bare Ir(111) surface, bis(ethylcyclopentadienyl)ruthenium adsorbed, 1.02 nm² surface unit cell | r2SCAN+rVV10 (remark: crowded by its periodic images; the adsorbed molecule has a nearly broken bond) | shortest distance from the molecule's Ru to the surface's Ir 2.49 Å | shortest distance from the molecule's C to the surface's Ir 2.10 Å | elongation of the molecule's most stretched Ru-C bond on adsorption 109 % | net Bader charge of the adsorbed molecule 0.14 e